{"compound": "Li7UO6", "space_group": "R3, No. 146", "method": "r2SCAN+U", "mean on site force constant (Li) [N/m]": 82, "mean on site force constant (U) [N/m]": 537, "mean on site force constant (O) [N/m]": 159}
{"compound": "CaPtSb", "space_group": "Pnma, No. 62", "method": "r2SCAN", "mean on site force constant (Ca) [N/m]": 72, "mean on site force constant (Pt) [N/m]": 91, "mean on site force constant (Sb) [N/m]": 142}